1. Y-doped wurtzite AlN with Y on 8.33% of cation sites, uniform switching path through layered-hexagonal, (0001) film, ε_biax = +1%, one quasirandom Al₄₄Y₄N₄₈ cell: r²SCAN+rVV10 volume per cation site (at the transition state) 19.75 Å³, c/a ratio (at the transition state) 1.394, calculated band gap (at the transition state) 3.10 eV
2. Pca2₁ Hf₀.₅Zr₀.₅O₂ with 6.25% Sc on cation sites and 3.12% Cl on anion sites, stress-free, Hf₁₅Zr₁₅Sc₂O₆₂Cl₂ SQS supercell, one configuration: r²SCAN+rVV10 volume per cation site 33.99 Å³, mean polar displacement of the anions from their fluorite sites 0.299 Å
3. wurtzite GaN co-doped with Ca (16.7% of cation sites) and Zr (16.7% of cation sites), film orientation (0001), -2% biaxial strain, Ga₃₂Ca₈Zr₈N₄₈ simulation cell, one quasi-random structure: r²SCAN+rVV10 volume per cation site 25.28 Å³, c/a ratio 1.642, mean internal parameter u 0.3772, mean in-plane stress (positive if tensile) -5.2 GPa
4. Ca-doped wurtzite ZnO with Ca on 8.33% of cation sites, uniform switching path through layered-hexagonal, (0001) film, ε_biax = +1%, one quasirandom Zn₄₄Ca₄O₄₈ cell: r²SCAN+rVV10 volume per cation site (at the transition state) 22.55 Å³, c/a ratio (at the transition state) 1.444, calculated band gap (at the transition state) 1.71 eV
5. wurtzite GaN co-doped with Ca (8.33% of cation sites) and Hf (8.33% of cation sites), uniform switching path through layered-hexagonal, (0001) film, ε_biax = -2%, one quasirandom Ga₄₀Ca₄Hf₄N₄₈ cell: r²SCAN+rVV10 volume per cation site (at the transition state) 23.52 Å³, c/a ratio (at the transition state) 1.662, calculated band gap (at the transition state) 1.94 eV
6. polar orthorhombic ZrO₂ (space group 29) with cation-site Lu at 6.25% and compensating O vacancies on 1.56% of the O sublattice, +2% biaxially strained (001) film, disorder represented by a single Zr₃₀Lu₂O₆₃ SQS, concerted polarization flip along the tetragonal pathway: r²SCAN+rVV10 (remark: the tetragonal structure is no minimum here, so the path may pass by others) volume per cation site (at the transition state) 35.14 Å³, calculated band gap (at the transition state) 4.13 eV
7. ZrO₂:(Ba,W) in the polar Pca2₁ phase, on 6.25% and 6.25% of cation sites respectively, stress-free, one SQS (Zr₂₈Ba₂W₂O₆₄), homogeneous switching, polar layers become spacers and spacers become polar: r²SCAN+rVV10 volume per cation site (at the transition state) 35.16 Å³, calculated band gap (at the transition state) 3.00 eV
8. wurtzite AlN with substitutional Ti (2.08% of cations) and substitutional C (2.08% of anions), stress-free, single Al₄₇TiCN₄₇ special quasirandom structure, collective polarization reversal through the hexagonal-BN-like intermediate: r²SCAN+rVV10 volume per cation site (at the transition state) 19.72 Å³, c/a ratio (at the transition state) 1.306, calculated band gap (at the transition state) 2.55 eV
9. polar orthorhombic (Pca21) HfO2 with Sc on 6.25% of the cation sites and compensating vacancies on 1.56% of the O sites, (111) film at +3% biaxial strain, one quasi-random Hf30Sc2O63 cell, uniform polarization reversal through the tetragonal structure: r²SCAN+rVV10 (remark: the tetragonal structure is distorted) volume per cation site (at the transition state) 33.93 Å³, calculated band gap (at the transition state) 4.32 eV
10. polar orthorhombic (Pca21) HfO2 with Gd on 6.25% of the cation sites and compensating vacancies on 1.56% of the O sites, (111) film at +1% biaxial strain, one quasi-random Hf30Gd2O63 cell, uniform polarization reversal through the tetragonal structure: r²SCAN+rVV10 (remark: 4f levels left out) volume per cation site (at the transition state) 33.73 Å³, calculated band gap (at the transition state) 4.11 eV
11. layered hexagonal (held flat) Al0.75Sc0.25N with C on 4.17% of the anion sites and O on 4.17% of the anion sites, stress-free, Al₃₆Sc₁₂C₂N₄₄O₂ SQS supercell, one configuration: r²SCAN+rVV10 volume per cation site 21.33 Å³, c/a ratio 1.270
12. Y-doped wurtzite Al₀.₆₇Sc₀.₃₃N with Y on 16.7% of cation sites, (0001) film, -1% biaxial strain, one Al₂₄Sc₁₆Y₈N₄₈ SQS, lowest-barrier unconstrained switching path found, 48 f.u.: r²SCAN+rVV10 volume per cation site (at the transition state) 25.11 Å³, c/a ratio (at the transition state) 1.515, calculated band gap (at the transition state) 2.91 eV
13. layered hexagonal phase of AlN containing calcium at 16.7% and silicon at 16.7% of the cation sites, constrained to stay flat, in-plane lattice fixed to that of wurtzite (0001) at +1% biaxial strain, one Al₃₂Ca₈Si₈N₄₈ special quasirandom structure: r²SCAN+rVV10 volume per cation site 20.58 Å³, c/a ratio 1.434, mean in-plane stress (positive if tensile) -19.0 GPa
14. polar orthorhombic Hf₀.₅Zr₀.₅O₂ (space group 29) with cation-site Ba at 3.12% and compensating O vacancies on 1.56% of the O sublattice, epitaxially strained to the (111) plane of the polar phase at 0% biaxial strain, in its own lowest-energy orientation, single Zr₁₆Hf₁₅BaO₆₃ SQS: r²SCAN+rVV10 volume per cation site 33.80 Å³, mean in-plane stress (positive if tensile) -0.2 GPa
15. B3-type AlN with cation-site occupancies of 16.7% Ga and 16.7% Lu, stress-free, Al₃₂Ga₈Lu₈N₄₈ SQS supercell, one configuration: r²SCAN+rVV10 volume per cation site 22.86 Å³
16. Hf₀.₅Zr₀.₅O₂:(Al,Ta) in the polar Pca2₁ phase, on 6.25% and 6.25% of cation sites respectively, 0% biaxially strained (001) film, disorder represented by a single Hf₁₄Zr₁₄Al₂Ta₂O₆₄ SQS, concerted polarization flip along the tetragonal pathway: r²SCAN+rVV10 (remark: the tetragonal structure is distorted) volume per cation site (at the transition state) 33.19 Å³, calculated band gap (at the transition state) 4.34 eV